Calculated properties

Q: What does RPBE + dilute-defect thermodynamics give for Ru2Si in Pnma (0.2 at.% excess Si) (remark: the same calculation in r2SCAN missed its lab check on diffusion in compounds; a lower path may exist)?
A: The effective activation energy at 300 °C of diffusion by the Ru antisite-vacancy pair, formation plus migration (along b) is 8.06 eV, the effective activation energy at 300 °C of diffusion by the Si antisite-vacancy pair, formation plus migration (along b) is 1.99 eV, the effective activation energy at 300 °C of diffusion by the divacancy, formation plus migration (along b) is 5.44 eV and the effective activation energy at 300 °C of diffusion by the Si interstitial, formation plus migration (along b) is 2.89 eV.